Simulation summary

We ran HSE on CuAlS2 (copper aluminum disulfide) [Fdd2] and found that its strong-absorption onset (α = 10 μm⁻¹) is 4.238 eV, its reflectance (589 nm) is 17.73 %, its RI at 589 nm is 2.454, its imaginary refractive index (589 nm) is 0.000, its RI at 193 nm is 2.231 and its imaginary refractive index (193 nm) is 1.068. In the lab, CuAlS2 (chalcopyrite, I-42d) shows a refractive index of 2.4.
We ran r2SCAN-L on SrBiO3 [P21/c] (+3% biaxial strain in the (010) plane) and found that its strong-absorption onset (α = 10 μm⁻¹) is 1.170 eV, its reflectance (589 nm) is 14.59 %, its RI at 589 nm is 2.157, its imaginary refractive index (589 nm) is 0.369, its RI at 193 nm is 1.530 and its imaginary refractive index (193 nm) is 1.352.
When the strontium molybdenum oxide Sr3MoO6 [C2/m] (pressurized to 20 GPa) is calculated with mBEEF, the strong-absorption onset (α = 10 μm⁻¹) is 3.453 eV, the reflectance (589 nm) is 15.59 %, the RI at 589 nm is 2.305, the imaginary refractive index (589 nm) is 0.000, the RI at 193 nm is 1.407 and the imaginary refractive index (193 nm) is 0.105.
When ordered W0.75Mo0.25O3 [I4mm] (uniaxially strained by -2.4% along [100]) is calculated with HSE, the strong-absorption onset (α = 10 μm⁻¹) is 2.814 eV, the reflectance (589 nm) is 17.16 %, the RI at 589 nm is 2.414, the RI at 193 nm is 2.102 and the imaginary refractive index (193 nm) is 1.431.
When Ag2S3SeSnSr [P21] is calculated with HSE, the strong-absorption onset (α = 10 μm⁻¹) is 2.835 eV, the reflectance (589 nm) is 21.98 %, the RI at 589 nm is 2.765, the imaginary refractive index (589 nm) is 0.024, the RI at 193 nm is 2.334 and the imaginary refractive index (193 nm) is 1.698.
When Ag3AsK3Sb [R3m] is calculated with GW (G₀W₀@HSE06), the strong-absorption onset (α = 10 μm⁻¹) is 2.414 eV, the reflectance (589 nm) is 29.95 %, the RI at 589 nm is 3.414, the imaginary refractive index (589 nm) is 0.108, the RI at 193 nm is 0.956 and the imaginary refractive index (193 nm) is 1.431.
We ran GGA-PBEsol on BaAgPO4 [P-42c] and found that its strong-absorption onset (α = 10 μm⁻¹) is 5.453 eV, its reflectance (589 nm) is 8.085 %, its RI at 589 nm is 1.795, its imaginary refractive index (589 nm) is 0.000, its RI at 193 nm is 2.136 and its imaginary refractive index (193 nm) is 0.586.
We ran HSE on α-TeO2 [P41212] (+2% biaxial strain in the (001) plane) and found that its strong-absorption onset (α = 10 μm⁻¹) is 4.590 eV, its reflectance (589 nm) is 13.11 %, its RI at 589 nm is 2.135, its imaginary refractive index (589 nm) is 0.000, its RI at 193 nm is 1.919 and its imaginary refractive index (193 nm) is 1.249. Experimentally, unstrained TeO2 (P41212) has a refractive index of 2.35.
When LaY5Sc2O12 [P1] (at 6 GPa) is calculated with GGA-PBEsol, the strong-absorption onset (α = 10 μm⁻¹) is 4.910 eV, the reflectance (589 nm) is 13.53 %, the RI at 589 nm is 2.164, the imaginary refractive index (589 nm) is 0.000, the RI at 193 nm is 2.595 and the imaginary refractive index (193 nm) is 1.133.
When the magnesium lead zinc telluride Mg2PbZnTe4 [Pm] is calculated with HSE, the strong-absorption onset (α = 10 μm⁻¹) is 2.554 eV, the reflectance (589 nm) is 27.36 %, the RI at 589 nm is 3.192, the imaginary refractive index (589 nm) is 0.044, the RI at 193 nm is 1.807 and the imaginary refractive index (193 nm) is 2.093.
We ran r²SCAN on Mg4HgSe5 [R-3m] (on the lattice of Mg4HgS5) and found that its strong-absorption onset (α = 10 μm⁻¹) is 3.051 eV, its reflectance (589 nm) is 25.28 %, its RI at 589 nm is 3.021, its imaginary refractive index (589 nm) is 0.067, its RI at 193 nm is 2.720 and its imaginary refractive index (193 nm) is 2.281.
We ran PBE0 on HfI2O [R3m] and found that its strong-absorption onset (α = 10 μm⁻¹) is 4.001 eV, its reflectance (589 nm) is 20.50 %, its RI at 589 nm is 2.655, its imaginary refractive index (589 nm) is 0.000, its RI at 193 nm is 2.099 and its imaginary refractive index (193 nm) is 1.257.
When ordered Hf0.25Zr0.5Ti0.25O2 [I4/mmm] is calculated with GGA-PBEsol, the strong-absorption onset (α = 10 μm⁻¹) is 2.491 eV, the reflectance (589 nm) is 22.49 %, the RI at 589 nm is 2.804, the imaginary refractive index (589 nm) is 0.001, the RI at 193 nm is 2.130 and the imaginary refractive index (193 nm) is 0.901.
We ran GGA-PBEsol on AgGaS2 (silver thiogallate) [R3m] (same cell size and shape as AgAlS2) and found that its strong-absorption onset (α = 10 μm⁻¹) is 2.274 eV, its reflectance (589 nm) is 33.13 %, its RI at 589 nm is 3.676, its imaginary refractive index (589 nm) is 0.349, its RI at 193 nm is 2.343 and its imaginary refractive index (193 nm) is 2.278. Experiment gives unstrained AgGaS2 (chalcopyrite, I-42d) a refractive index of 2.32.
When the lanthanum sodium selenide LaNa3Se3 [R-3] is calculated with HSE, the strong-absorption onset (α = 10 μm⁻¹) is 3.821 eV, the reflectance (589 nm) is 14.80 %, the RI at 589 nm is 2.251, the imaginary refractive index (589 nm) is 0.000, the RI at 193 nm is 2.034 and the imaginary refractive index (193 nm) is 1.452.
We ran r²SCAN on Cd2Hg2Se3S [Pm] (on the lattice of Mg2Hg2Se3S) and found that its strong-absorption onset (α = 10 μm⁻¹) is 1.978 eV, its reflectance (589 nm) is 25.48 %, its RI at 589 nm is 2.918, its imaginary refractive index (589 nm) is 0.559, its RI at 193 nm is 1.935 and its imaginary refractive index (193 nm) is 1.617.
When ordered Zn0.5Cd0.5GeP1.5As0.5 [P1] is calculated with HSE, the strong-absorption onset (α = 10 μm⁻¹) is 2.385 eV, the reflectance (589 nm) is 34.68 %, the RI at 589 nm is 3.856, the imaginary refractive index (589 nm) is 0.185, the RI at 193 nm is 1.862 and the imaginary refractive index (193 nm) is 2.725.
When Ca3F18GeSn2 [R32] (same cell size and shape as Sr3Sn2GeF18) is calculated with HSE, the strong-absorption onset (α = 10 μm⁻¹) is 8.477 eV, the reflectance (589 nm) is 2.357 %, the RI at 589 nm is 1.363, the imaginary refractive index (589 nm) is 0.000, the RI at 193 nm is 1.442 and the imaginary refractive index (193 nm) is 0.000.
We ran GW (G₀W₀@HSE06) on AsB4BiSb2 [Amm2] ((001) plane strained biaxially by +0.8%) and found that its strong-absorption onset (α = 10 μm⁻¹) is 3.074 eV, its reflectance (589 nm) is 31.54 %, its RI at 589 nm is 3.561, its imaginary refractive index (589 nm) is 0.061, its RI at 193 nm is 2.196 and its imaginary refractive index (193 nm) is 3.183.
We ran TASK on ordered Cd0.5Zn0.5Te [P-4m2] (uniaxially strained by +3% along [110]) and found that its strong-absorption onset (α = 10 μm⁻¹) is 3.158 eV, its reflectance (589 nm) is 22.48 %, its RI at 589 nm is 2.802, its imaginary refractive index (589 nm) is 0.047, its RI at 193 nm is 1.884 and its imaginary refractive index (193 nm) is 1.910.
We ran HSE on the cesium copper hafnium telluride Cs2Cu2HfTe4 [C222] and found that its strong-absorption onset (α = 10 μm⁻¹) is 2.805 eV, its reflectance (589 nm) is 21.67 %, its RI at 589 nm is 2.742, its imaginary refractive index (589 nm) is 0.003, its RI at 193 nm is 2.067 and its imaginary refractive index (193 nm) is 1.466.
When Ti4Co3IrBi4 [P-43m] is calculated with r²SCAN, the strong-absorption onset (α = 10 μm⁻¹) is 1.659 eV, the reflectance (589 nm) is 61.17 %, the imaginary refractive index (589 nm) is 3.713, the RI at 193 nm is 1.592 and the imaginary refractive index (193 nm) is 2.207.
When LiNaO6SnTe [R3] is calculated with HSE, the strong-absorption onset (α = 10 μm⁻¹) is 5.708 eV, the reflectance (589 nm) is 6.979 %, the RI at 589 nm is 1.718, the imaginary refractive index (589 nm) is 0.000, the RI at 193 nm is 2.001 and the imaginary refractive index (193 nm) is 0.312.
When AsMgP [C222] ([001], [010] shear strain component = +1.5%) is calculated with r²SCAN, the strong-absorption onset (α = 10 μm⁻¹) is 2.363 eV, the reflectance (589 nm) is 33.13 %, the RI at 589 nm is 3.705, the imaginary refractive index (589 nm) is 0.161, the RI at 193 nm is 1.588 and the imaginary refractive index (193 nm) is 2.546.
We ran rMS-RPBEl on the cadmium bismuth oxide Cd2Bi2O7 [C2/m] and found that its strong-absorption onset (α = 10 μm⁻¹) is 1.530 eV, its reflectance (589 nm) is 26.51 %, its RI at 589 nm is 2.437, its imaginary refractive index (589 nm) is 1.204, its RI at 193 nm is 1.778 and its imaginary refractive index (193 nm) is 0.833.
We ran CAM-B3LYP on Sr2ZrO2S2 [I4/mmm] and found that its strong-absorption onset (α = 10 μm⁻¹) is 6.536 eV, its reflectance (589 nm) is 10.70 %, its RI at 589 nm is 1.972, its imaginary refractive index (589 nm) is 0.000, its RI at 193 nm is 2.554 and its imaginary refractive index (193 nm) is 0.057.
When ordered Ba0.5Ca0.5Al2Se2Te2 [C222] is calculated with HSE12, the strong-absorption onset (α = 10 μm⁻¹) is 4.053 eV, the reflectance (589 nm) is 17.88 %, the RI at 589 nm is 2.466, the imaginary refractive index (589 nm) is 0.000, the RI at 193 nm is 2.357 and the imaginary refractive index (193 nm) is 2.182.
When La2Si2O7 (lanthanum disilicate) [C2/m] (pressurized to 10 GPa) is calculated with LC-ωPBE, the strong-absorption onset (α = 10 μm⁻¹) is 12.71 eV, the reflectance (589 nm) is 5.088 %, the RI at 589 nm is 1.583, the imaginary refractive index (589 nm) is 0.000, the RI at 193 nm is 1.641 and the imaginary refractive index (193 nm) is 0.000. Experiment gives La2Si2O7 (phase not stated) at ambient pressure a refractive index of 1.752 (at 589 nm, least principal value).
We ran GGA-PBEsol on Mg2As2O7 (magnesium pyroarsenate) [P-1] and found that its strong-absorption onset (α = 10 μm⁻¹) is 4.379 eV, its reflectance (589 nm) is 9.830 %, its RI at 589 nm is 1.913, its imaginary refractive index (589 nm) is 0.000, its RI at 193 nm is 1.939 and its imaginary refractive index (193 nm) is 0.402.
We ran TM on cubic perovskite GeO3Ti and found that its strong-absorption onset (α = 10 μm⁻¹) is 2.821 eV, its reflectance (589 nm) is 32.38 %, its RI at 589 nm is 3.640, its imaginary refractive index (589 nm) is 0.049, its RI at 193 nm is 1.365 and its imaginary refractive index (193 nm) is 2.238.
When GaMgN3Si [Cc] is calculated with DD-r2SCANH, the strong-absorption onset (α = 10 μm⁻¹) is 6.620 eV, the reflectance (589 nm) is 11.13 %, the RI at 589 nm is 2.001, the imaginary refractive index (589 nm) is 0.000, the RI at 193 nm is 2.461 and the imaginary refractive index (193 nm) is 0.127.
We ran r²SCAN on the magnesium mercury sulfide MgHg2S3 [Cm] (Imm2-type ordering) and found that its strong-absorption onset (α = 10 μm⁻¹) is 2.421 eV, its reflectance (589 nm) is 22.52 %, its RI at 589 nm is 2.766, its imaginary refractive index (589 nm) is 0.312, its RI at 193 nm is 2.488 and its imaginary refractive index (193 nm) is 1.183.